RPBE gives a single platinum adatom at an A-type step, with its square microfacet, on Ir(111) a total-energy difference, adatom at the base of the step minus adatom on the terrace of -1.041 eV. r²SCAN+rVV10 predicts that a single gold adatom at an A-type step, with its square microfacet, on Ti(0001) has a total-energy difference, adatom at the base of the step minus adatom on the terrace of -0.630 eV. r²SCAN+rVV10 predicts that a single Pd atom adsorbed at a close-packed step of Ta(110) (remark: the program warned about an electronic state; the slab's magnetism may be an artefact) has a total-energy difference, adatom at the base of the step minus adatom on the terrace of -0.433 eV. r²SCAN+rVV10 gives a single hafnium adatom at an A-type step, with its square microfacet, on Re(0001) a total-energy difference, adatom at the base of the step minus adatom on the terrace of -1.215 eV. r²SCAN+rVV10 gives a single Pd atom adsorbed at a close-packed step of Au(100) a total-energy difference, adatom at the base of the step minus adatom on the terrace of -0.253 eV. RPBE predicts that a single Ti adatom at a B step (with a triangular microfacet) of Os(0001) has a total-energy difference, adatom at the base of the step minus adatom on the terrace of -0.505 eV. r²SCAN+rVV10 gives Hf/Al(111) (single adatom, B step, triangular microfacet) (remark: the adatom is metastable, as it's lower once it enters or rearranges the surface) a total-energy difference, adatom at the base of the step minus adatom on the terrace of -1.251 eV. RPBE predicts that a single Sb atom adsorbed at a close-packed step of Cu(100) has a total-energy difference, adatom at the base of the step minus adatom on the terrace of -0.227 eV. RPBE gives a single gold adatom at an A-type step, with its square microfacet, on Hf(0001) (remark: the slab's magnetism may be an artefact) a total-energy difference, adatom at the base of the step minus adatom on the terrace of -0.226 eV. GGA-PBEsol gives W/Mg(0001) (single adatom, B step, triangular microfacet) (remark: the adatom is metastable, as it's lower once it enters or rearranges the surface; functionals disagree on its spin) a total-energy difference, adatom at the base of the step minus adatom on the terrace of -1.278 eV. r²SCAN+rVV10 gives a single Pd adatom at an A step (with a square microfacet) of Ag(111) a total-energy difference, adatom at the base of the step minus adatom on the terrace of -0.874 eV. RPBE gives a single ruthenium adatom at the Mn-substituted A step (square microfacet) of Ru(0001), Mn in every third edge site (remark: the added element's arrangement is assumed) a total-energy difference, adatom at the base of the step minus adatom on the terrace of -0.952 eV.